cubic MgO2, temperature: 600, bands: hse06, doping: 21; Boltzmann transport with scattering in proportion to the density of states (r2SCAN's bands fitted to HSE06's, with spin-orbit coupling); thermopower at 600 K for electron doping of 10²¹ cm⁻³ in the DOS scattering model -280 μV/K; p-type Seebeck coefficient S (p = 10²¹ cm⁻³, T = 600 K, τ⁻¹ ∝ DOS) 213 μV/K
rhombohedral Sr3PbTe4 [R-3m, No. 166], temperature: 600, bands: hse06, doping: 21; Boltzmann transport with scattering in proportion to the density of states (r2SCAN's bands fitted to HSE06's, without spin-orbit coupling); thermopower at 600 K for electron doping of 10²¹ cm⁻³ in the DOS scattering model -18 μV/K; p-type Seebeck coefficient S (p = 10²¹ cm⁻³, T = 600 K, τ⁻¹ ∝ DOS) 29 μV/K
orthorhombic Ca3PbTe4 [Pmmm, No. 47]; Boltzmann transport with scattering in proportion to the density of states (r2SCAN's bands fitted to HSE06's, with spin-orbit coupling); thermopower at 600 K for electron doping of 10²¹ cm⁻³ in the DOS scattering model -46 μV/K; p-type Seebeck coefficient S (p = 10²¹ cm⁻³, T = 600 K, τ⁻¹ ∝ DOS) 33 μV/K
orthorhombic NaCu3O2 [Ibam, No. 72], temperature: 600, bands: hse06, doping: 21; Boltzmann transport with scattering in proportion to the density of states (r2SCAN's bands fitted to HSE06's, with spin-orbit coupling); thermopower at 600 K for electron doping of 10²¹ cm⁻³ in the DOS scattering model -53 μV/K; p-type Seebeck coefficient S (p = 10²¹ cm⁻³, T = 600 K, τ⁻¹ ∝ DOS) 102 μV/K
cubic CaTe2 [Pa-3, No. 205], temperature: 600, bands: hse06, doping: 21; Boltzmann transport with scattering in proportion to the density of states (r2SCAN's bands fitted to HSE06's, with spin-orbit coupling); thermopower at 600 K for electron doping of 10²¹ cm⁻³ in the DOS scattering model -171 μV/K; p-type Seebeck coefficient S (p = 10²¹ cm⁻³, T = 600 K, τ⁻¹ ∝ DOS) 181 μV/K